First-principles data

RPBE + defect scattering theory gives C_i in Pt2 Si1 (space group I4/mmm) (remark: not checked against measurements; a host atom left its site as it relaxed; spin-orbit coupling would change it; another form has nearly the same energy) a Tr(Δρ0)/(3c) (c → 0) of 10.1 μΩ cm per at.%.

rev-vdW-DF2 predicts that CCCC(ads) → 2 C2(ads) on NbSi2(10-12) with Si termination has a C···C distance in the TS, breaking bond of 2.29 Å, an imaginary frequency of the transition state (magnitude, rigid slab) of 352 cm-1, a net QTAIM charge on the adsorbate in the transition state of -4.30 e and an E_ZPE(TS) − E_ZPE(IS) of -0.08 eV.

scalar-relativistic r2SCAN gives the isolated neutral Mn–Hf diatomic system (lowest electronic state found, spin-unrestricted) a number of excess majority-spin electrons at a distance of 0.3 Å of 3, a number of excess majority-spin electrons at a distance of 0.35 Å of 3, a number of excess majority-spin electrons at a distance of 0.4 Å of 3, a number of excess majority-spin electrons at a distance of 0.45 Å of 1, a number of excess majority-spin electrons at a distance of 0.5 Å of 1 and a number of excess majority-spin electrons at a distance of 0.6 Å of 1.

r2SCAN meta-GGA predicts that a Zn atom (bonded to 5 O; 3.71 Å from the defect) at an O vacancy holding one H (charge +1; as H on metal; the missing O was bonded to 2 Ga and 1 Zn; nearest metals Ga at 1.8 Å, Zn at 2.2 Å, Ga at 2.8 Å, Ga at 3.1 Å and Ga at 3.3 Å) in amorphous Ga-Zn oxide (Ga:Zn = 2:1) (remark: such values missed their lab check; a learned potential made the glass) has a ⁶⁷Zn quadrupole coupling C_Q (eQV_zz/h) of 22.1 MHz and an asymmetry ηQ of the quadrupole coupling tensor of 0.46.

DFT (PBEsol) gives CaAuCd (space group Pnma) (r2SCAN structure, axes b < a < c) a Fermi velocity averaged over the Fermi surface of 6.70 ×10⁵ m/s.

ωB97M-V//r2SCAN+rVV10 gives the reaction C4H12NOSi* + H2 → C4H13NOSi + H* at a full inhibitor layer of bis(dimethylamino)dimethylsilane (bound by SiMe2(NMe2)2 + H* → SiC4H12N* + C2H7N; 3.1 per nm²) on amorphous Ta2O5 surface bearing 4.7 OH groups per nm² (1.27 nm² cell) (remark: r2SCAN+rVV10 missed its lab check on layers' densities and losses; one patch of a glass that a learned potential made; the slab has a lower form) an adsorbed-product state energy with respect to the isolated reactants of 1.33 eV, a ΔE, separated reactants → separated products of 2.42 eV and a reaction energy for desorption of the gaseous product of 1.08 eV.

ωB97M-V/SMD//B3LYP-D4 gives F⁻-induced Si–N scission of Si(OSiH3)2(OH)-NHSiH3 (SiON cluster model) in water (3 further explicit waters, etchant at 1 mol/L, associative path) (remark: this method missed its lab check; ωB97M-V's Si-N barriers are far below those from measured etch rates) a maximum Gibbs energy rise from the reactants or any minimum to a later transition state at 25 °C of 66.0 kJ/mol, a base-10 logarithm of the per-bond Eyring rate in s⁻¹ at 25 °C and an etchant concentration of 1 mol L⁻¹ of 1.2 and a dilute-limit log k at 25 °C (k = second-order Eyring rate constant per bond in M⁻¹ s⁻¹) of 1.2.

r2SCAN meta-GGA predicts that a Zn atom (bonded to 4 O; 3.02 Å from the defect) at interstitial H (charge -1; as a hydroxyl; nearest metals Ga at 2.3 Å, Ga at 2.6 Å, In at 2.9 Å, Ga at 2.9 Å and Zn at 3.0 Å) in amorphous InGaZnO4 quenched at 270 K/ps (remark: such values missed their lab check; a learned potential made the glass; metals trap two of the electrons, and in HSE06 such forms are almost never as stable as charge +1; includes a lasting rearrangement of the glass) has a ⁶⁷Zn quadrupole coupling C_Q (eQV_zz/h) of -21.6 MHz and an asymmetry ηQ of the quadrupole coupling tensor of 0.33.

HSE06 hybrid DFT gives Sm-substituted polar orthorhombic ZrO2 with Sm on 18.8% of cation sites and 4.69% of the O sites vacant to compensate it (stress-free, one quasi-random Zr26Sm6O61 cell) (remark: not checked against measurements; the polar phase is strongly distorted; 4f levels left out) a computed energy band gap (counting any defect levels) of 5.15 eV.

r2SCAN meta-GGA gives the Σ3 (11-1)/(-1-15)[1-10] asymmetric tilt grain boundary in diamond-cubic C (remark: a lower structure may exist; the boundary was relaxed in a higher electronic state) a distance of closest approach between C atoms of 1.45 Å.

r2SCAN meta-GGA predicts that Os on Ru's site at the top of the slip by 1/3[1-100] on (0001) in Ru (space group P63/mmc) (remark: not checked against measurements) has a ΔE_seg (site adjacent to the fault plane, nearest position, negative = segregation favored) of 0.066 eV, an E_seg at the most stable site near the fault, negative for binding of -0.013 eV and a Δγ per 1% of sites (dilute random solution estimate) of 3.0 mJ/m².

r2SCAN-D4//PBE0-D3(BJ) gives the gas-phase reaction TeF2 → TeF + F (remark: spin-orbit coupling is treated only roughly) a reaction enthalpy for bond cleavage at 298 K of 359.5 kJ/mol.

rev-vdW-DF2 gives the band of the twist of NH2 bonded to two Si (mixed with the Mo-N stretch of N bonded to Mo and Si; Si-N stretch of N bonded to Mo and Si; the lower in wavenumber of 2 such; one mode per cell) at the reacting site after the step N-MoF5* + N2H4 → N-MoF4(NHNH2)* + HF (earlier: MoF6 binds at N-H and loses F as HF; one surface proton had also moved) on β-Si3N4(0001) functionalized with NH2 at 6.0/nm² and NH at 6.0/nm² (1.5 nm² cell) (remark: not checked against measurements; the product may have lower forms) an infrared intensity I⊥ (per cell, field perpendicular to the surface plane) of 190 km/mol.

rev-vdW-DF2 predicts that SiCl2CH3 adsorbed on the Ir(111) surface has a net adsorbate charge (Bader partitioning of the electron density) of 0.45 e, a ΔΦ (after minus before adsorption) at one adsorbate per 1.03 nm² of -0.40 eV and a maximum harmonic vibrational wavenumber of the adsorbate of 3032 cm-1.

ωB97X-D3(BJ) gives the vapor-phase conversion of CuCl and SiH2I2 into CuI and SiH2ClI by exchange of ligands a Cu–Cl interatomic distance for the bond that reacts in the first reactant of 2.08 Å, a Mayer's bond order for the reacting copper-chlorine bond in the first-listed reactant of 0.94, a Hirshfeld charge q_Cu in reactant 1 of 0.42 e, a length of the silicon–iodine bond that reacts in the second reactant of 2.41 Å, a BO_Mayer(Si–I) of the reacting bond in reactant 2 of 1.18 and a Si Hirshfeld charge (reactant 2) of 0.24 e.

ωB97M-V/SMD//B3LYP-D4 with no outer waters gives the aqueous half-reaction [RuO2(OH)(H2O)2]⁺ + H2O + 2 H⁺ + 2 e⁻ ⇌ [Ru(OH)3(H2O)3]⁺ (remark: this method missed its lab check; the method's mean absolute error on like measurements is 0.49 V; a closed shell was kept, though an open one is lower) an E°_red (vs. SHE) of 1.45 V.

r2SCAN+rVV10 gives a Si dangling bond (three Si back bonds) near the interface of HfO2/SiO2/Si(001) (0.6 Å into the Si from interface 4, the lower (001) face of Si against SiO2, total charge 0, reaction: Si• + HF → Si-F + H) (remark: one path at one site in one model; the released atom ends up bonded, not free; not checked against measurements) an ETS relative to neutral DB + HF(g) of 0.95 eV, an energy of the reaction-path end point relative to the neutral dangling bond and HF at infinite separation of -0.41 eV and a reaction energy for infinitely separated reactants and products of 0.42 eV.

r2SCAN meta-GGA gives Re_Rh in Rh (remark: the same calculation in PBEsol missed its lab check) an isotropic elastic dipole (positive for lattice expansion) of 1.4 eV.

r2SCAN + T-matrix and Boltzmann transport predicts that F_O in wurtzite BeO (charge +1, no free-carrier scattering, 1e20 defects/cm³, averaged over directions) (remark: this method missed its lab check on dopants that give free carriers; the defect's scattering is probably a little low) has a κL reduction at room temperature of 33 % and an increase in inverse thermal conductivity at room temperature of 1.4 m K/kW.

r2SCAN+rVV10 predicts that a gain peak (mostly the antisymmetric stretch of H bonded to two Si) in the infrared difference spectrum (after less before, reacting groups only, field normal to the surface, 20 cm-1 line width) of the step H* + H* → H2(g) (with both atoms from the first of two neighbouring top atoms that aren't dimerised (SiH-H and SiH-H); each site atom also has an outer H) on Si(001)-(2×1):H surface (2.4 nm² cell) (remark: not checked against measurements; this method's intensities are noisy on Si and Ge, and weak ones by twofold or more; the product may have lower forms) has a ΔIIR gained per cell (equal-height single line) of 5.4 km/mol.

B2GP-PLYP-D3(BJ)//ωB97X-D3(BJ) predicts that the gas-phase ion-pair formation e⁻ + MoCp2Me2 → MoCpMe2⁺ + Cp⁻ + e⁻ (remark: not checked against measurements; a ground state's spin is unsure) has an Eth (thermochemical, 0 K) of 8.51 eV.

rev-vdW-DF2 gives interstitial F in the subsurface of Si-terminated tetragonal MoSi2(112) (1.2 F atoms/nm², most stable site up to 2.15 Å deep) (remark: this method missed its lab check on pure metals; a host atom moved far off its site) a formation energy of absorbed fluorine from HF(g) with ½ H2(g) as byproduct (negative means exothermic) of 2.12 eV and an E_rel with respect to F_ads of 3.88 eV.

ωB97M-V//ωB97X-D3(BJ) predicts that the dissociation of NiCl(OH) into Ni(OH) and Cl in the gas phase (remark: not checked against measurements) has a 0 K bond dissociation energy of 4.19 eV.

B2GP-PLYP-D3(BJ)//ωB97X-D3(BJ) gives the gas-phase ion-pair formation e⁻ + AlBrI → AlI⁺ + Br⁻ + e⁻ (remark: not checked against measurements) an Eth (thermochemical, 0 K) of 7.81 eV.